First-principles data

## clean tungsten (110) surface, tetrakis(dimethylamido)hafnium adsorbed on a full inhibitor layer of acetic acid (bound by AcOH → C2H3O2* + ½ H2; 7.4 per nm²), 1.48 nm² cell
r2SCAN+rVV10 results
remark: not checked against measurements
energy of molecular adsorption, with negative values meaning bound: -0.60 eV